Calculated properties

Within PET-OMat-S+D3(BJ) (machine-learned potential), KLaO6Sn2 [P4/mmm, No. 123] ((110) in-plane biaxial strain of +0.5%) is found to have a cell volume per atom of 13.7 Å^3/atom.

AlSnTe2 [P4/mmm] (on the lattice of InSnTe2) was studied in PBEsol, where its lowest ω_opt(Γ) (< 0 if imaginary) equals -40.04 cm⁻¹.

Within PBE, MnSiCO [Cm] (+1.5% biaxial strain in the (001) plane) is found to have a calculated bandgap of 1.23 eV.

Within PET-OMAD-S (machine-learned potential), SSe2Te2Zn5 [R3m, No. 160] is found to have a lowest ω_opt(Γ) (< 0 if imaginary) of 33.31 cm⁻¹.

Within PBEsol, AlAs4Ga3 [Amm2, No. 38] is found to have a d_max from As to its first coordination shell of 2.466 Å.

Within rev-vdW-DF2, Al5As3P2 [R3m, No. 160] is found to have a bulk modulus B of 73 GPa.

Within PBE, BiC2Ta [P63mc, No. 186] is found to have an electron effective mass m* of 0.56 m_e.

Al2CoNi [Pm, No. 6] ((001) in-plane biaxial strain of -0.8%) was studied in PBEsol, where its d_max from Co to its first coordination shell equals 3.033 Å and its relative change in the (001) interplanar spacing equals 0.439 %.

HgS5Zn4 [R3m, No. 160] was studied in PET-OMat-S (machine-learned potential), where its bulk modulus B equals 64 GPa.

Within AM05, MgYAuPb [F-43m] (-1% biaxial strain in the (001) plane) is found to have a cell volume per atom of 22.5 Å^3/atom.

GeMg4O8Sn [P3m1, No. 156] was studied in PBE, where its electron effective mass m* equals 0.36 m_e.

Within PBE, B2 AlFe ((001) in-plane biaxial strain of +1%) is found to have a magnetic moment of 0.37 μ_B/atom.